DFT results

| crystal | space group | system | functional | remark | result |
|---|---|---|---|---|---|
| (001) ordered Ba₀.₂₅Sr₀.₇₅S surface | P4/mmm | outermost layer SrS, subsurface SrS and SrS, from the bulk band edges | r2SCAN+rVV10 | - | ionisation energy 4.9 eV |
| Ti3TaO8 | P2 | (001) surface, ending in 2 O over Ti, Ti, 2 O, 2 O and Ti, from the bulk band edges | DFT-HSE06 | - | E_vac − E_CBM 4.2 eV |
| Sc₅Ge₀.₇₅Sn₂.₂₅ | P6₃/mcm | configurationally random alloy | DFT-r2SCAN | - | E_form -0.8 eV per atom |
| BaMo₄O₈(PO₄)₂ | I-42m | substitutional K impurity at the Ba site (KBa) | r2SCAN with HSE06 band edges | further charges may be stable | unpaired electron number in the q = 0 state 1; unpaired electron number in the q = -1 state 0.00 |